With r2SCAN+rVV10, we obtain for hexagonal MoVTe₄ (P6̄m2, hexagonal) (-4.5% strain applied along the [11̄00] axis) a lattice constant a of 3.468 Å, a lattice constant c of 14.17 Å, a density of 7.180 g/cm³, a mean distance to the nearest neighbour of 2.677 Å, a shortest distance from Te to its first shell of neighbours of 2.662 Å and a longest distance from Te to its first shell of neighbours of 2.730 Å. With HSE06, we obtain for cubic V₆CuAu (Pm3̄, cubic) (remark: doubtful) a magnetic moment of 0.63 μB/atom. With HSE06, we obtain for rhombohedral CsLaS₂ (R3̄m, rhombohedral) a theoretical band gap of 3.36 eV. With PBEsol, we obtain for sphalerite-type CdSe (under uniaxial strain of +3% in the [110] direction, other dimensions fixed) an energy relative to the unstrained cell of 5.950 meV/atom and a uniaxial stress, positive in tension of 2.224 GPa. With PBEsol, we obtain for trigonal InGaNBi (P3m1, trigonal) a density of states within about 0.2 eV of the Fermi level of 0.269 states/eV per atom. Calculations on Ba2SeSI2 (C2) with HSE06 yield a highest zone-centre vibration of the computed cell of 397.5 cm⁻¹ and an energy of mixing from BaSI and BaSeI in the C2/m structure of 8.849 meV/atom. Calculations on monoclinic Pb₂ZnO₂Br₂ (C2/m, monoclinic) with M06-SX yield a theoretical smallest direct gap of 3.684 eV. Calculations on InPtPd2 (P4/mmm) with PBEsol yield a bulk modulus of 191 GPa.